compound & symmetry & case & theory & computed band gap [eV] & measured \\
\hline
InPd$_{3}$ & P6$_{3}$/mmc & (0001) surface plane, 20.4 Å thick & HISS & 0.00 & - \\
NiRu$_{3}$ & P-6m2 & - & HISS & 0.00 & - \\
NiIr$_{2}$Ge$_{4}$ & - & (001)-oriented slab, thickness ≈ 11 Å, indices referred to the ordered cell, Co substituted for the outermost Ir & HSE & 0.00 & - \\
Sc$_{2}$GeO$_{2}$ & I4/mmm & - & GGA-PBEsol & 0.00 & - \\
CdPt$_{2}$Ca$_{2}$ & - & (010)-oriented slab, approximately 9 Å thick, with Pd on the outermost Pt sites & HSE & 0.00 & - \\
Ru$_{2}$Ta & I4$_{1}$/amd & (001) surface plane, 18.0 Å thick & HSE & 0.00 & - \\
Np$_{3}$YH$_{8}$ & Pm-3m & - & DFT-LDA & 0.00 & - \\
Ni$_{2}$RuW & I-4m2 & (100) surface plane, 5.5 Å thick & r²SCAN & 0.00 & - \\
AlCoRh$_{2}$ & P3m1 & - & r²SCAN & 0.00 & - \\
In$_{2}$NbTa$_{2}$Se$_{6}$ & R32 & (10-11) surface plane, 5.1 Å thick & HSE & 0.00 & - \\
UBC & Cmcm & (100) surface plane, 5.4 Å thick & r2SCAN+SOC & 0.00 & - \\
Al3Ga3NP3As2 & Pm & - & mTASK & 1.14 & - \\
AlInPt$_{2}$Mg$_{4}$ & P-6m2 & (11-20) surface plane, 9.0 Å thick & HSE & 0.00 & - \\
LiCu2TaS4 & P-42m & - & GW (G₀W₀@r2SCAN) & 3.07 & - \\
rock-salt NpSe & - & (110) surface plane, 6.0 Å thick & HSE & 0.00 & - \\
SnAs2Te4 & C2/m & - & DFT-LDA & 0.16 & - \\
PbPdYb & P-62m & (10-10) surface plane, 20.3 Å thick & HSE & 0.00 & - \\
Co3Si & I4/mmm & (100) surface, 7.1 Å film & HSE & 0.00 & bulk Co3Si (phase not stated): band gap = 0 eV (metallic, no gap) \\
Zn$_{2}$AgCu$_{3}$Si$_{2}$S$_{8}$ & C2 & - & DD-RSH-CAM & 3.55 & - \\
GaPt$_{2}$Ti$_{2}$Sb & I-42d & - & HSE & 1.42 & - \\
AgCu$_{2}$Sc$_{3}$Se$_{6}$ & P-31m & - & r2SCANh & 1.14 & - \\
Zn3Al & P4/mmm & (110) surface, 11.8 Å film & HSE & 0.00 & - \\
NiPd$_{2}$Te$_{2}$ & Ibam & (010) surface plane, 22.5 Å thick & HISS & 0.00 & - \\
ordered Cd$_{0.5}$Zn$_{0.5}$S & Pmn2$_{1}$ & (110) surface plane, 10.2 Å thick & rev-vdW-DF2 & 1.72 & - \\